ordered AlP0.5Sb0.5 (P3m1) | DFT-r2SCAN | mean atomic volume: 24.7 A^3/atom
Hg2S3Te3Zn4 (P3m1) | PET-OMAD-S (machine-learned potential) | elastic constant C44: 13.58 GPa | Poisson's ratio (Voigt–Reuss–Hill average): 0.346 | longitudinal sound velocity v_l (polycrystalline): 3.539 km/s | transverse wave speed c_T in a polycrystalline solid: 1.716 km/s | Debye temperature from elastic constants: 195.2 K
Cd2Zn2SSe3 (P3m1) | DFT-PBEsol | mean atomic volume: 24.3 A^3/atom
Li2CdSnTe2Se2 (Fmm2) | DFT (LDA) (remark: doubtful) | electron band mass: 0.21 m0
Ga2Al2PSbAs2 (Fmm2) | DFT-HSE06 | hole conductivity effective mass (directional harmonic mean): 0.209 m0 | energy of mixing ΔE_mix (reference states: Ga2Al2PAs3 and Ga2Al2PSb3, both in space group Fmm2): 11.25 meV per atom
AlAs6Ga4Sc (P3m1) | DFT-r2SCAN (remark: doubtful) | ε_∞ (isotropic average): 10.59 | polarization-averaged long-wavelength refractive index: 3.255
H6InRb3 (Fm-3m) | DFT-HSE06 | theoretical E_gap: 2.79 eV
Ag4Br5Fr (Immm), same cell size and shape as FrK4Br5 | PET-MAD-S 1.6 (machine-learned potential) | lowest zone-centre optic mode frequency (negative when imaginary): -71.58 cm^-1
O4PbSi (P-421m), same cell size and shape as SnSiO4 | DFT-r2SCAN | mean NN distance: 1.803 Å | average nearest-neighbor distance at the 6-coordinate Pb site: 2.079 Å
FePt2 (Immm) | DFT-PBEsol | N(E) within ~0.2 eV of E_F: 0.871 states/eV per atom | avg. Fermi velocity v_F: 3.953 10⁵ m/s | spin polarization ratio near the Fermi energy: -1.59 % | largest on-site spin moment: 3.006 Bohr magnetons
Al4CdP4Se (R3m) | r²SCAN+D3(BJ) | mean atomic volume: 21.6 A^3/atom
BSe (P63/mmc) | DFT-HSE06 | N(E) within ~0.2 eV of E_F: 0.156 states/eV per atom | avg. Fermi velocity v_F: 12.77 10⁵ m/s
Ba2O5RbTa (Immm), +1.6% (010) biaxial strain, out-of-plane dimension fixed | evGW0@PBEsol | theoretical E_gap: 4.69 eV
Fr3CsAt4 (Im-3m) | r²SCAN+D3(BJ)-ATM | formation energy: -1.78 eV atom⁻¹
NiTi (Pmma), same cell size and shape as TiPd | DFT (LDA) | N(E) within ~0.2 eV of E_F: 1.248 states/eV per atom | avg. Fermi velocity v_F: 2.478 10⁵ m/s
Bi3S2SbTe4 (Pm) | MACE-MPA-0+D3(BJ) (machine-learned potential) | mean atomic volume: 30.6 A^3/atom
SrIrGe2 (R-3m), +0.75% biaxial strain in the (0001) plane | DFT (LDA) | mean atomic volume: 20.4 A^3/atom
ordered PbHf0.5Ti0.5O3 (Cm) | LDA+U | mean atomic volume: 13.8 A^3/atom
Ca2Rh (I4/mcm) | PET-OMat-S (machine-learned potential) | mean atomic volume: 26.1 A^3/atom
Mo2S2Se4Sn (P3m1) | rVV10 | mean atomic volume: 22.5 A^3/atom
CaI6RbSb (P312), -0.75% biaxial strain parallel to (0001) | DFT-HSE06 | mean atomic volume: 49.6 A^3/atom
Na2PdH6 (Fm-3m) | DFT-r2SCAN | mean atomic volume: 10.7 A^3/atom
2H-BaNiO3 (P63/mmc), +3% biaxial strain parallel to (0001) | DFT-r2SCAN (remark: without LO-TO splitting) | highest Γ-point phonon frequency: 638 cm^-1
CaRhAg (Imma) | DFT-PBEsol | longitudinal sound velocity v_l (polycrystalline): 4.633 km/s | transverse wave speed c_T in a polycrystalline solid: 2.390 km/s | Debye temperature from elastic constants: 299.3 K
V3W5 (Im-3m), same cell size and shape as Nb3W5 | DFT-HSE06 | theoretical E_gap: 0.00 eV
HfZr3Se6Te2 (P3m1), -1.5% biaxial strain in the (0001) plane | r²SCAN+D3(BJ) | cell length a: 3.766 Å | c lattice constant: 25.56 Å | calculated density: 6.249 g cm⁻³ | mean NN distance: 2.706 Å | distance from tellurium to the closest atom in its first coordination shell: 2.868 Å | largest Te–ligand distance in the first coordination shell: 2.893 Å
MoB (I41/amd), +1.6% biaxial strain in the (100) plane, other dimensions held | OFR2 | N(E) within ~0.2 eV of E_F: 0.352 states/eV per atom | strain energy per atom: 11.72 meV per atom | average in-plane stress (tensile positive): 11.31 GPa
ordered ZnSe0.5Te0.5 (P3m1) | DFT-r2SCAN | hole conductivity effective mass (directional harmonic mean): 0.278 m0
AsS3Sc (R3c) | DFT-PBEsol | mean atomic volume: 22.3 A^3/atom
CaMn2Sb2 (P21/m) | DFT-PBEsol | lowest zone-centre optic mode frequency (negative when imaginary): 71.52 cm^-1
Mo6NbW3 (Amm2) | PET-OMat-S (machine-learned potential) | transverse wave speed c_T in a polycrystalline solid: 3.066 km/s | Debye temperature from elastic constants: 403.6 K
As2Ga6P3Sb (Cm) | DFT-PBEsol (remark: without LO-TO splitting) | highest Γ-point phonon frequency: 362 cm^-1